Computed values

Task: estimate the PBE result for the (0001) ilmenite-type SnMgO<sub>3</sub> surface (space group R-3, rhombohedral) (14.3 Å thick).
Answer: electron affinity χ 3.32 eV

Q: What does LDA give for the (100) Co<sub>2</sub>VTiSi<sub>2</sub> surface (space group Pmn2<sub>1</sub>, orthorhombic) (5.4 Å thick)?
A: The work function Φ is 4.88 eV.

Task: estimate the PBEsol result for SnPb<sub>5</sub>S<sub>4</sub>Se<sub>2</sub> (space group P1, triclinic).
Answer: theoretical HOMO-LUMO energy gap ΔE<sub>HL</sub> 0.052 eV

Q: What does HSE06@PBE give for zinc-blende CdTe?
A: The theoretical E<sub>g</sub> is 1.50 eV.
In the lab, CdTe (F-43m) shows a band gap of 1.49 eV (300 K).

Task: estimate the r²SCAN result for Zn<sub>Ti</sub> in B2 TiRu (space group Pm-3m, cubic) (doped with 12.5% zinc).
Answer: unit cell dimension a 3.059 Å, ⟨d⟩ from the doped site to its 8 NNs 2.664 Å and relative variation of the volume per atom -1.071 %

Q: What does HSE06@PBE give for a sheet of InGaSe2 (space group P3m1) (1 layer) (remark: doubtful)?
A: The ionisation energy is 6.31 eV.

Q: What does r2SCAN+D3(BJ) give for VSc<sub>2</sub>N<sub>3</sub> (space group P-3m1, trigonal)?
A: The lowest q = 0 optical phonon frequency ν<sub>opt</sub> (minus sign if imaginary) is 175.0 1/cm.

Task: estimate the HSEsol result for the (010) GeSc<sub>2</sub>Se<sub>2</sub>Te<sub>2</sub> surface (space group Imm2, orthorhombic) (8.5 Å thick).
Answer: theoretical E<sub>g</sub>^dir 1.402 eV